DFT results

Compound & System & Functional & Remark & Result \\
\hline
gaseous ZrCl2(NH2)⁻ & singlet, anion of: amidodichlorozirconium & ωB97X-D3(BJ) & - & Hirshfeld charge on the Zr atom 0.01 e; Hirshfeld charge on each Cl atom -0.36 e; Hirshfeld charge on the amido ligand -0.28 e \\
gaseous ZrMeCl2 & name: dichloro(methyl)zirconium & ωB97X-D3(BJ) & - & Hirshfeld charge on the Zr atom 0.61 e; Hirshfeld charge on the methyl ligand -0.18 e; Hirshfeld charge on each Cl atom -0.22 e; Hirshfeld spin population on the Zr atom 0.95; Hirshfeld spin population on the methyl ligand 0.02; Hirshfeld spin population on each Cl atom 0.01 \\
gaseous ZrH2Cl2 & name: dichlorodihydridozirconium & ωB97X-D3(BJ) & - & Hirshfeld charge on the Zr atom 0.66 e; Hirshfeld charge on each H atom -0.17 e; Hirshfeld charge on each Cl atom -0.17 e \\
gaseous ZrPhCl3⁻ & doublet, anion of: trichloro(phenyl)zirconium & ωB97X-D3(BJ) & - & Hirshfeld charge on the Zr atom 0.42 e; Hirshfeld charge on the phenyl ligand -0.45 e; least positive Hirshfeld charge on one Cl atom -0.34 e; most positive Hirshfeld charge on one Cl atom -0.32 e; Hirshfeld spin population on the Zr atom 0.79; Hirshfeld spin population on the phenyl ligand 0.11 \\
gaseous ZrCl2(OMe)2⁻ & doublet, anion of: dichlorodimethoxozirconium & ωB97X-D3(BJ) & - & Hirshfeld charge on the Zr atom 0.44 e; Hirshfeld charge on each Cl atom -0.38 e; Hirshfeld charge on each methoxo ligand -0.34 e; Hirshfeld spin population on the Zr atom 0.87; Hirshfeld spin population on each Cl atom 0.03; Hirshfeld spin population on each methoxo ligand 0.04 \\
gaseous ZrF(OH)3⁺ & doublet, cation of: fluorotrihydroxozirconium & ωB97X-D3(BJ) & - & Hirshfeld charge on the Zr atom 1.18 e; Hirshfeld charge on the F atom -0.22 e; least positive Hirshfeld charge on one hydroxo ligand -0.10 e; most positive Hirshfeld charge on one hydroxo ligand 0.08 e; Hirshfeld spin population on the Zr atom -0.03; Hirshfeld spin population on the F atom 0.00 \\
gaseous ZrF3(NMe2)⁺ & doublet, cation of: (dimethylamido)trifluorozirconium & ωB97X-D3(BJ) & - & Hirshfeld charge on the Zr atom 1.12 e; Hirshfeld charge on each F atom -0.22 e; Hirshfeld charge on the dimethylamido ligand 0.54 e; Hirshfeld spin population on the Zr atom 0.04; Hirshfeld spin population on each F atom 0.01; Hirshfeld spin population on the dimethylamido ligand 0.95 \\
gaseous ZrCp2 & name: bis(cyclopentadienyl)zirconium & ωB97X-D3(BJ) & - & Hirshfeld charge on the Zr atom 0.27 e; Hirshfeld charge on each cyclopentadienyl ligand -0.14 e; Hirshfeld spin population on the Zr atom 1.51; Hirshfeld spin population on each cyclopentadienyl ligand 0.25 \\
gaseous ZrCpF2 & name: (cyclopentadienyl)difluorozirconium & ωB97X-D3(BJ) & - & Hirshfeld charge on the Zr atom 0.61 e; Hirshfeld charge on the cyclopentadienyl ligand 0.00 e; Hirshfeld charge on each F atom -0.30 e; Hirshfeld spin population on the Zr atom 0.88; Hirshfeld spin population on the cyclopentadienyl ligand 0.11; Hirshfeld spin population on each F atom 0.01 \\
gaseous Zr(OiPr)3⁻ & singlet, anion of: triisopropoxozirconium & ωB97X-D3(BJ) & - & Hirshfeld charge on the Zr atom 0.14 e; Hirshfeld charge on each isopropoxo ligand -0.38 e \\
gaseous ZrI3 & name: zirconium triiodide & ωB97X-D3(BJ) & - & Hirshfeld charge on the Zr atom 0.36 e; Hirshfeld charge on each I atom -0.12 e; Hirshfeld spin population on the Zr atom 0.96; Hirshfeld spin population on each I atom 0.01 \\
gaseous ZrClBr⁺ & doublet, cation of: bromochlorozirconium & ωB97X-D3(BJ) & - & Hirshfeld charge on the Zr atom 1.02 e; Hirshfeld charge on the Cl atom -0.04 e; Hirshfeld charge on the Br atom 0.02 e; Hirshfeld spin population on the Zr atom 0.98; Hirshfeld spin population on the Cl atom 0.01; Hirshfeld spin population on the Br atom 0.01 \\
gaseous ZrCl2(OMe)2 & name: dichlorodimethoxozirconium & ωB97X-D3(BJ) & - & Hirshfeld charge on the Zr atom 0.75 e; Hirshfeld charge on each Cl atom -0.23 e; Hirshfeld charge on each methoxo ligand -0.14 e \\
gaseous Zr(OtBu)4 & name: tetrakis(tert-butoxo)zirconium & ωB97X-D3(BJ) & - & Hirshfeld charge on the Zr atom 0.80 e; Hirshfeld charge on each tert-butoxo ligand -0.20 e \\
gaseous ZrCp(NH2)2⁺ & singlet, cation of: diamido(cyclopentadienyl)zirconium & ωB97X-D3(BJ) & - & Hirshfeld charge on the Zr atom 0.90 e; Hirshfeld charge on the cyclopentadienyl ligand 0.24 e; Hirshfeld charge on each amido ligand -0.07 e \\
gaseous ZrOI & name: iodooxozirconium & ωB97X-D3(BJ) & - & Hirshfeld charge on the Zr atom 0.65 e; Hirshfeld charge on the O atom -0.45 e; Hirshfeld charge on the I atom -0.20 e; Hirshfeld spin population on the Zr atom 0.98; Hirshfeld spin population on the O atom 0.00; Hirshfeld spin population on the I atom 0.02 \\
gaseous ZrCl2I⁺ & singlet, cation of: dichloroiodozirconium & ωB97X-D3(BJ) & - & Hirshfeld charge on the Zr atom 0.93 e; Hirshfeld charge on each Cl atom -0.03 e; Hirshfeld charge on the I atom 0.13 e \\
gaseous Zr(NHMe)4⁻ & doublet, anion of: tetrakis(methylamido)zirconium & ωB97X-D3(BJ) & more diffuse functions might bind the anion more; the ion is at best metastable & Hirshfeld charge on the Zr atom 0.37 e; least positive Hirshfeld charge on one methylamido ligand -0.37 e; most positive Hirshfeld charge on one methylamido ligand -0.32 e; Hirshfeld spin population on the Zr atom 0.78; lowest Hirshfeld spin population on one methylamido ligand 0.04; highest Hirshfeld spin population on one methylamido ligand 0.08 \\
gaseous ZrMe & name: methylzirconium & ωB97X-D3(BJ) & a ground state's spin is unsure & Hirshfeld charge on the Zr atom 0.19 e; Hirshfeld charge on the methyl ligand -0.19 e; Hirshfeld spin population on the Zr atom 0.99; Hirshfeld spin population on the methyl ligand 0.01 \\
gaseous ZrCl3(OAc) & name: (acetato)trichlorozirconium & ωB97X-D3(BJ) & - & Hirshfeld charge on the Zr atom 0.68 e; least positive Hirshfeld charge on one Cl atom -0.20 e; most positive Hirshfeld charge on one Cl atom -0.17 e; Hirshfeld charge on the acetato ligand -0.13 e \\
gaseous ZrCl(OH)⁻ & doublet, anion of: chloro(hydroxo)zirconium & ωB97X-D3(BJ) & - & Hirshfeld charge on the Zr atom -0.29 e; Hirshfeld charge on the Cl atom -0.41 e; Hirshfeld charge on the hydroxo ligand -0.30 e; Hirshfeld spin population on the Zr atom 0.99; Hirshfeld spin population on the Cl atom 0.01; Hirshfeld spin population on the hydroxo ligand 0.00 \\
gaseous ZrH3Cl & name: chlorotrihydridozirconium & ωB97X-D3(BJ) & - & Hirshfeld charge on the Zr atom 0.69 e; Hirshfeld charge on each H atom -0.17 e; Hirshfeld charge on the Cl atom -0.17 e \\